* Hf3Si3N8 (#146), selenium substituting for nitrogen (next to 3 Si), site fraction 1/16: PBE a-axis length 9.911 Å, c lattice constant 6.419 Å, average distance from the impurity site to the 3 nearest atoms 2.434 Å, relative variation of the volume per atom 9.772 %
* Ti8C5 (R-3m), N substituting for C (site 2 of 3), 1 in 20: PBEsol substitution energy E_sub -2.32 eV
* InSb, (110) face, thickness t = 11.6 Å: r2SCAN VBM depth below vacuum 4.74 eV; vs observed: ionisation energy 4.77 eV (single crystal, (110) face, 300 K, p-type, 5e14 cm-3, photoelectric emission)
* ScAuGe (#186), (11-20) face, thickness t = 4.4 Å: WC (remark: doubtful: it includes the strain energy of another functional's geometry) surface energy σ 1.46 J/m^2
* Al, (0001) surface slab, thickness of about 12 Å, with substitution of the outermost Al by Co: r2SCAN computed VBM–CBM gap 0.00 eV
* TaW3Se4Te4 (P3m1), Sb substituting for Te (site 2 of 4), 1 in 12: r2SCAN+rVV10 a-axis length 3.457 Å, c lattice constant 27.13 Å, average distance from the impurity site to the 3 nearest atoms 2.755 Å, relative variation of the volume per atom -0.394 %
* SnSi2CGe2 (#44), (100) face, thickness t = 7.7 Å: PBEsol (remark: doubtful) electronic DOS in a window of about ±0.2 eV centered on the Fermi energy 0.232 states/eV per atom
* In2Ga3P5 (#8): PBE a-axis length 13.30 Å, b lattice parameter 4.012 Å, c lattice constant 9.855 Å, ρ_calc 4.299 g/cm^3, ⟨d_NN⟩ 2.422 Å, β (conventional cell) 119.3 degrees
* CdZnS2 (#156), tellurium substituting for sulfur (next to 1 Cd and 3 Zn), site fraction 1/18: GLLB-SC computed largest energy gap near the Fermi level 2.573 eV, computed ε(lowest unoccupied) − ε(highest occupied) 2.573 eV
* MnPdTe2 (#164), (11-20) face, thickness t = 6.2 Å: PBEsol surface energy σ 0.62 J/m^2
* RuCuAl4 (#123), (101) face, thickness t = 6.7 Å: PBEsol surface energy σ 1.39 J/m^2
* Ti3NbCN3 (#160), (11-20) face, thickness t = 4.5 Å: MACE-MPA-0 (machine-learned potential) surface energy σ 2.77 J/m^2
* CaYScTe2Se2 (#10): RPBE V/N 31.2 A^3/atom
* L11 PtAg: PBE electronic DOS in a window of about ±0.2 eV centered on the Fermi energy 0.414 states/eV per atom, average v_F 8.232 10⁵ m/s
* Janus PtSSe (#156), chlorine substituting for sulfur, site fraction 1/9: optB88-vdW (remark: doubtful: it includes the strain energy of another functional's geometry) substitution energy E_sub 0.29 eV
* TaTe2 (#186), nanosheet, 2L: PBE+D3(BJ) cleaving energy 0.70 J/m^2